initially clean buckled-dimer Si(100)-p(2×2) with 13.5 F atoms added per nm², one impact of a neutral 5 eV F atom, incident along the normal, aimed at a point 0.1 Å from the highest Si atom, on a line that passes 1.30 Å from F 0.8 Å above the top and 1.50 Å from F 0.6 Å above the top, slab at 0 K, at the moment of the greatest force on the projectile
functional: r2SCAN molecular dynamics
remark: the total energy wasn't well conserved; one trajectory, not a mean
projectile kinetic energy Ek: 1.29 eV